Task: estimate the optB88-vdW//r2SCAN+rVV10 result for tetrakis(dimethylamido)hafnium adsorbed on a full inhibitor layer of methanesulfonic acid (bound by MeSO3H → CH3SO3* + ½ H2; 6.1 per nm²), less one molecule per cell, on bare (110) face of tungsten (simulation cell cross-section 1.48 nm²) (remark: not checked against measurements; its electronic state is in doubt).
Answer: adsorption energy for molecular (undissociated) adsorption, negative if favorable -0.96 eV

Q: What does optB88-vdW//r2SCAN+rVV10 give for MoF6 adsorbed on bare Pt(111) (1.07 nm² cell) (remark: not checked against measurements; a structure isn't fully relaxed; its electronic state is in doubt)?
A: The adsorption energy for molecular (undissociated) adsorption, negative if favorable is -0.53 eV.

Q: What does rev-vdW-DF2//r2SCAN+rVV10 give for MoCl5 adsorbed on a full inhibitor layer of pyrrole (bound by pyrrole → C4H4N* + ½ H2; 3.9 per nm²), less one molecule per cell, on clean TiN(100) (simulation cell cross-section 1.78 nm²) (remark: not checked against measurements)?
A: The adsorption energy for molecular (undissociated) adsorption, negative if favorable is -2.10 eV.

Task: estimate the optB88-vdW//r2SCAN+rVV10 result for H2O adsorbed on a full inhibitor layer of acetylacetone (enol) (bound by Hacac + NH2* → C5H7O2* + NH3; 3.4 per nm²) on a-Si3N4 with 4.3 NH2/nm² and 4.3 NH/nm² (simulation cell cross-section 1.16 nm²) (remark: r2SCAN+rVV10 missed its lab check on layers' densities and losses; one patch of a glass that a learned potential made; the slab has a lower form).
Answer: adsorption energy for molecular (undissociated) adsorption, negative if favorable -0.38 eV